Calculated properties

We ran r²SCAN on monoclinic Y$_{4}$AuSe$_{2}$S (P2/m) and found that its elastic constant C$_{44}$ is 54.6 GPa, its elastic constant C$_{55}$ is 53.2 GPa, its elastic constant C$_{66}$ is 38.0 GPa, its elastic constant C$_{15}$ is -15.7 GPa, its elastic constant C$_{25}$ is 23.9 GPa and its elastic constant C$_{35}$ is -2.5 GPa.

When FeNi4Zn5 (P4/mmm) is calculated with r²SCAN, the mean atomic volume is 12 A^3/atom.

We ran r2SCAN+rVV10 shifted to the HSE06 gap on triclinic C$_{22}$H$_{34}$Co$_{2}$N$_{2}$O$_{20}$ (P$\bar{1}$) and found that its index of refraction at 589 nm along a principal axis tilted 27° from a is 1.49, its principal refractive index at 589 nm (axis inclined 50° to c) is 1.75 and its real part of the refractive index at 589 nm with the electric field 29° off the b axis is 1.76.

We ran r2SCAN+rVV10 on Ag3Cl5F (P-1) and found that its formation energy relative to the convex hull is 44 meV/atom, its E$_{coh}$ per atom is 2.54 eV per atom and its volumetric mass density is 4.16 g/cm3.

We ran r2SCAN shifted to the HSE06 gap on trigonal rubidium hexafluorozirconate (P$\bar{3}$m1) and found that its RI (long-wavelength limit) is 1.48, its ε$_{inf}$ is 2.18, its 589 nm refractive index is 1.49, its long-wavelength refractive-index anisotropy is 0.018, its Δn at 589 nm is 0.019 and its Abbe number is 90.

When EuAcS2 (P4/mmm) is calculated with r2SCAN+rVV10, the ε$_{2}$ at 3 eV excluding the intraband (Drude) term is 0.91 and the ε$_{2}$ at 5 eV excluding the intraband (Drude) term is 3.4.

When orthorhombic Rb$_{4}$P$_{3}$ (Cmcm) is calculated with r2SCAN+rVV10 shifted to the HSE06 gap, the RI (long-wavelength limit) is 2.60, the ε$_{inf}$ is 6.75, the 589 nm refractive index is 2.65, the long-wavelength refractive-index anisotropy is 0.597, the Δn at 589 nm is 1.648 and the direct absorption onset at α = 1 μm⁻¹ is 0.96 eV.

We ran r²SCAN on orthorhombic YCoSn (Pnma) and found that its logarithmic volume derivative of the magnetic moment is 1.03 and its bulk modulus of elasticity is 76.7 GPa.

We ran r²SCAN on cubic Gd$_{3}$ZnO (Pm$\bar{3}$m) and found that its ε$_{2}$ at 0.5 eV excluding the intraband (Drude) term is 46, its ε$_{2}$ at 0.75 eV excluding the intraband (Drude) term is 33, its ε$_{2}$ at 1 eV excluding the intraband (Drude) term is 25, its ε$_{2}$ at 1.25 eV excluding the intraband (Drude) term is 22, its ε$_{2}$ at 1.5 eV excluding the intraband (Drude) term is 22 and its ε$_{2}$ at 2 eV excluding the intraband (Drude) term is 17.

We ran r2SCAN+U+rVV10 on monoclinic RbTlNiBr$_{4}$ (P2$_{1}$/m) and found that its magnetization M is 0.0 μB per atom.

When rhombohedral Y$_{3}$Cu$_{8}$Zn (R3m) is calculated with r²SCAN, the ρλ along the worst axis is 17.3 ×10⁻¹⁶ Ω m².

When monoclinic Al$_{2}$VO$_{4}$(OH)$_{3}$ (C2/m) is calculated with HSE06, the theoretical E$_{g}$ (direct) is 5.26 eV and the theoretical energy gap including spin-orbit interaction is 5.19 eV.

We ran r2SCAN+rVV10 on C12H16FNO4 (P-1) and found that its minimum hydrogen–nitrogen bond distance d$_{min}$ is 1.05 angstrom, its minimum carbon–hydrogen bond distance d$_{min}$ is 1.08 angstrom, its minimum carbon–oxygen bond distance d$_{min}$ is 1.25 angstrom and its minimum carbon–fluorine bond distance d$_{min}$ is 1.36 angstrom.

When rhombohedral In$_{5}$Cl$_{9}$ (R$\bar{3}$c) is calculated with HSE06, the theoretical bandgap is 3.7 eV.

We ran r²SCAN on La6N3S4Cl (Pnma) and found that its minimum lanthanum–nitrogen bond distance d$_{min}$ is 2.19 angstrom, its minimum lanthanum–sulfur bond distance d$_{min}$ is 2.79 angstrom and its minimum lanthanum–chlorine bond distance d$_{min}$ is 3.06 angstrom.

We ran r²SCAN on rhombohedral CaLa$_{2}$Ir$_{9}$ (R$\bar{3}$m) and found that its ε$_{2}$ at 3 eV excluding the intraband (Drude) term is 17 and its ε$_{2}$ at 5 eV excluding the intraband (Drude) term is 9.5.